Formula & Case & Method & Remark & Segregation energy E$_{seg}$ with respect to the same type of site at a depth of 3.5 Å (negative if this site is favoured) [eV] \\
\hline
Si-terminated IrSi(011) with one Ir atom 0.6 Å below the surface replaced by As & axes b < a < c, As relaxes off the site & rev-vdW-DF2 & this method missed its lab check on pure metals; reference state: a whole plane shifted sideways, so it may depend on the slab's size & -1.53 \\